ordered Zr0.25Hf0.75N (space group C2/m, no. 12) by LDA (remark: doubtful: it includes the strain energy of another functional's geometry) -> formation energy per atom -2.2 eV per atom
TaWCo6 (space group P4/mmm, no. 123), biaxial ε∥ = +0.8%, (001) plane by LDA -> density of electronic states g(E) within roughly 0.2 eV on either side of the Fermi level 0.986 states/eV per atom
SnCO4 (space group Cc, no. 9) by PBE -> static dielectric constant 9
KScZr2O6 (space group P4/mmm, no. 123) by PBE -> mass per unit volume 4.368 g/cm^3, average nearest-neighbor distance 2.200 Å, a-axis length 4.084 Å, lattice constant c 8.262 Å, mean distance d_avg of the 12 nearest atoms from the Sc site 2.718 Å
AlBNSb (space group P-6m2, no. 187) by PBE+D3 (remark: without LO-TO splitting) -> maximum zone-center phonon frequency (no LO-TO splitting) 914 cm⁻¹
TaSnS4 (space group P-6m2, no. 187) by optB88-vdW -> atomic volume 21 A^3/atom
GeSb2Te4, isolated sheet by revPBE (remark: doubtful) -> conduction band minimum below the vacuum level 4.8 eV
SnC3 (space group P-4m2, no. 115) by PET-OMat-S (machine-learned potential) -> modulus of rigidity (Hill average) 98.56 GPa, polycrystalline Young's modulus (Hill) 253.9 GPa, elastic modulus C11 301.8 GPa, elastic modulus C12 104.2 GPa, elastic modulus C13 158.5 GPa, elastic modulus C33 385.3 GPa
Pb4SnS2Te3 (space group C2/m, no. 12) by PET-OMat-S (machine-learned potential) -> formation energy per atom -0.4 eV per atom
GeHf5N8 (space group R-3m, no. 166) by PET-OMat-S (machine-learned potential) -> bulk modulus B0 203 GPa
BiInSe3, sheet, +3.6% uniaxial strain in its plane, at right angles to a shortest lattice vector by PBE -> a-axis length 4.034 Å, lattice constant b 7.371 Å, average nearest-neighbor distance 2.793 Å, out-of-plane distance between the outermost atoms 6.767 Å, shortest Se nearest-neighbour distance 2.729 Å, maximum first-shell Se–neighbour separation r_max 3.174 Å
HfZr2SiO8 (space group Pmm2, no. 25) by MACE-MPA-0 (machine-learned potential) -> formation energy per atom -3.1 eV per atom
Na2ZnHfO4 (space group C2/m, no. 12), sheared by +3.6% between the [010] and [100] axes by SevenNet-l3i5+D3(BJ) (machine-learned potential) -> minimum optical phonon frequency ω_min at the Γ point (imaginary modes negative) 102.0 cm⁻¹
TaNbC (space group Pm, no. 6) by PBE -> formation energy per atom -0.6 eV per atom
ZrIr3B2 (space group P6/mmm, no. 191), lattice fixed to that of ZrCo3B2 by LDA -> density of electronic states g(E) within roughly 0.2 eV on either side of the Fermi level 0.345 states/eV per atom
KBiTi2O6 (space group Pmm2, no. 25) by PBEsol -> CBM effective mass 1.21 m_0
CdZn3Se2Te2 (space group Pm), at 1 GPa by r2SCAN+D4 -> calculated Eg (direct) 1.208 eV
ordered Cd0.25Zn0.75Se0.25Te0.75 (space group P3m1, no. 156) by PBEsol -> minimum optical phonon frequency ω_min at the Γ point (imaginary modes negative) 27.34 cm⁻¹
NaLiNb2Se6 (space group R32), at 3 GPa by PBE -> ΔV/V -4.642 %
W4S5Se3 (space group Cm) by PBE+D3(BJ) -> a-axis length 25.38 Å, lattice constant b 3.200 Å, lattice constant c 5.540 Å, mass per unit volume 8.565 g/cm^3, average nearest-neighbor distance 2.439 Å, lattice angle β of the conventional cell 102.6 degrees
BiTiAl2O6 (space group R3, no. 146) by PBE -> density of electronic states g(E) within roughly 0.2 eV on either side of the Fermi level 0.528 states/eV per atom, spin polarization ratio near the Fermi energy 99.93 %, maximum site-projected spin moment 0.682 μ_B
cubic CaTiO3 (space group Pm-3m, no. 221) by WC -> calculated electronic band gap 1.8 eV; vs expt.: CaTiO3 (Pnma): band gap = 3.6 eV (approximate)
BaMgCd2O4 (space group P4/mmm, no. 123) by MACE-MPA-0 (machine-learned potential) -> atomic volume 16 A^3/atom
NaCrS2 (space group P-3m1, no. 164) by LDA+U -> magnetic moment per atom 0.8 μB per atom